Simulation summary

formula, system, theory, remark, "hole capture barrier Eb (classical, CCD, initial charge state q = +2) [eV]"
monoclinic HfO₂, "B at an interstitial site (Bᵢ), net spin 0 μB at charge +3 and 1 μB at charge +2, in a metastable form at charge +2", r2SCAN, "one charge is never the lowest (negative U); the host also self-traps holes; such barriers missed their lab check, and real ones can be far lower", 2.04